{"compound": "hexagonal lanthanum sesquioxide", "system": "Mn substituting for La (Mn(La)), charge -1, spin 5/2, about C3v symmetry, nucleus: La with 7 O at 2.37 to 2.82 Å, 3.91 Å from the atom with the most spin, mean of 6 alike", "method": "HSE06", "remark": "hardly checked against measurements for such a metal; the isotropic part lacks core polarization", "A_iso(¹³⁹La) [MHz]": 0.39, "b(¹³⁹La) (A∥ = a_iso + 2b) [MHz]": 0.14}